Calculated properties

With ωB97M-V//ωB97X-D3(BJ), we obtain for gaseous Al(vinyl)Cl2 (name: dichloro(vinyl)aluminium) an Al-centred 3p character of the orbital holding the additional electron in the structurally relaxed anion of 38 %, an Al-centred 3s character of the orbital holding the additional electron in the structurally relaxed anion of 28 %, a Cl-centred 3p character of the orbital holding the additional electron in the structurally relaxed anion of 13 %, a C-centred 2p character of the orbital holding the additional electron in the structurally relaxed anion of 8 %, a fraction of the relaxed anion's excess-electron orbital outside the occupied free-atom shells of 10 % and a r.m.s. radius of the attached electron's orbital in the geometry-optimised anion of 2.1 Å.

With ωB97M-V//ωB97X-D3(BJ), we obtain for gaseous AlH(nBu) (name: butylhydridoaluminium) an Al-centred 3p character of the orbital holding the additional electron in the structurally relaxed anion of 52 %, an Al-centred 3s character of the orbital holding the additional electron in the structurally relaxed anion of 28 %, a H-centred 1s character of the orbital holding the additional electron in the structurally relaxed anion of 8 %, a C-centred 2p character of the orbital holding the additional electron in the structurally relaxed anion of 7 % and a r.m.s. radius of the attached electron's orbital in the geometry-optimised anion of 2.1 Å.

Calculations on gaseous AlMe2(PH3) (name: dimethyl(phosphine)aluminium) with ωB97M-V//ωB97X-D3(BJ) yield an Al-centred 3p character of the orbital holding the additional electron in the structurally relaxed anion of 40 %, an Al-centred 3s character of the orbital holding the additional electron in the structurally relaxed anion of 26 %, a H-centred 1s character of the orbital holding the additional electron in the structurally relaxed anion of 11 %, a C-centred 2p character of the orbital holding the additional electron in the structurally relaxed anion of 6 %, a fraction of the relaxed anion's excess-electron orbital outside the occupied free-atom shells of 9 % and a r.m.s. radius of the attached electron's orbital in the geometry-optimised anion of 2.4 Å.

Calculations on gaseous AlCl (name: aluminium monochloride) with ωB97M-V//ωB97X-D3(BJ) (remark: more diffuse functions might bind the anion more) yield an Al-centred 3p character of the orbital holding the additional electron in the structurally relaxed anion of 93 %, a Cl-centred 3p character of the orbital holding the additional electron in the structurally relaxed anion of 4 % and a r.m.s. radius of the attached electron's orbital in the geometry-optimised anion of 2.9 Å.

Calculations on gaseous AlH2Cl (name: chlorodihydridoaluminium) with ωB97M-V//ωB97X-D3(BJ) yield an Al-centred 3p character of the orbital holding the additional electron in the structurally relaxed anion of 63 %, an Al-centred 3s character of the orbital holding the additional electron in the structurally relaxed anion of 17 %, a H-centred 1s character of the orbital holding the additional electron in the structurally relaxed anion of 8 %, a Cl-centred 3p character of the orbital holding the additional electron in the structurally relaxed anion of 6 %, a fraction of the relaxed anion's excess-electron orbital outside the occupied free-atom shells of 6 % and a r.m.s. radius of the attached electron's orbital in the geometry-optimised anion of 2.1 Å.

Calculations on gaseous AlHMeCl (name: chlorohydrido(methyl)aluminium) with ωB97M-V//ωB97X-D3(BJ) yield an Al-centred 3p character of the orbital holding the additional electron in the structurally relaxed anion of 55 %, an Al-centred 3s character of the orbital holding the additional electron in the structurally relaxed anion of 19 %, a H-centred 1s character of the orbital holding the additional electron in the structurally relaxed anion of 7 %, a Cl-centred 3p character of the orbital holding the additional electron in the structurally relaxed anion of 6 %, a fraction of the relaxed anion's excess-electron orbital outside the occupied free-atom shells of 9 % and a r.m.s. radius of the attached electron's orbital in the geometry-optimised anion of 2.2 Å.

With ωB97M-V//ωB97X-D3(BJ), we obtain for gaseous AlMe2(StBu) (name: (tert-butanethiolato)dimethylaluminium) an Al-centred 3p character of the orbital holding the additional electron in the structurally relaxed anion of 46 %, an Al-centred 3s character of the orbital holding the additional electron in the structurally relaxed anion of 19 %, a S-centred 3p character of the orbital holding the additional electron in the structurally relaxed anion of 7 %, a H-centred 1s character of the orbital holding the additional electron in the structurally relaxed anion of 6 %, a C-centred 2p character of the orbital holding the additional electron in the structurally relaxed anion of 6 % and a fraction of the relaxed anion's excess-electron orbital outside the occupied free-atom shells of 13 %.